Computed values

IrPtAg2Cu6 (space group No. 6) / HSE06 hybrid DFT / calculated VBM–CBM gap: 0.00 eV
NaAuZn2Sn (space group No. 107) / AM05 / mean density of states in a window of roughly ±0.2 eV centred on EF: 0.425 states/eV per atom
Sc3GaO (space group No. 47) / r2SCAN meta-GGA (remark: doubtful) / electrical resistivity at 300 K: 31.9 μΩ-cm
Ti2As2TeSe (space group No. 44) / HSE06 hybrid DFT / average volume per atom: 18.7 Å3/atom
CaZnGa2Al (space group No. 22) / PET-MAD-S 1.6 (machine-learned potential) / average volume per atom: 19.1 Å3/atom
HfZrS2Te2 (space group No. 156) / rVV10 / E_form: -1.23 eV atom⁻¹
ZnSc2ZrN4 (space group No. 82) / PBEsol0 / average volume per atom: 13.8 Å3/atom
zinc-blende ZnSe (space group F-43m), +1.5% uniaxial strain along [110] / r2SCAN meta-GGA / D_calc: 5.241 g/cm^3 / average nearest-neighbor distance: 2.454 Å / shortest Se–neighbor distance in the first coordination shell: 2.454 Å / maximum distance from Se to its first-shell neighbors: 2.463 Å / avg. transverse strain εT: -0.439 %; vs measured: unstrained ZnSe (zincblende, F-43m): density 5.3 g/cm³ (300 K)